FeF3 (iron fluoride) [P6322], (11-20) face
functional: r2SCAN+U
surface energy: 0.73 J/m2

ZnSiS3 [C2221], (110) face
functional: r2SCAN+rVV10
surface energy: 0.41 J/m2

Li2BaW2O8 (lithium barium tungsten oxide) [P21/c], (001) face
functional: r2SCAN
surface energy: 0.40 J/m2

VRuP (vanadium ruthenium phosphide) [F-43m], (210) face
functional: r2SCAN
surface energy: 2.26 J/m2

KSr3Ti2Ta2O12 [P4/mmm], (001) face, a different cut
functional: r2SCAN
surface energy: 1.32 J/m2

ZnCN2 [I-4m2], (112) surface
functional: r2SCAN+rVV10
surface energy: 0.80 J/m2

InAl4As5 (indium aluminum arsenide) [P21], (001) face
functional: r2SCAN+rVV10
surface energy: 0.87 J/m2

Cu4Ge11Te13 [Cm], (010) face
functional: r2SCAN
surface energy: 0.32 J/m2

InGeTe2 [P21/c], (12-1) face
functional: r2SCAN+rVV10
surface energy: 0.23 J/m2

TaWSi4 [P4/mmm], (211) surface
functional: r2SCAN+rVV10
surface energy: 2.73 J/m2

Mn-Be compound MnBe3 [Pm-3m], (111) face
functional: PBEsol
surface energy: 2.77 J/m2

NaLiTlBi [P4/nmm], (101) surface
functional: r2SCAN
surface energy: 0.31 J/m2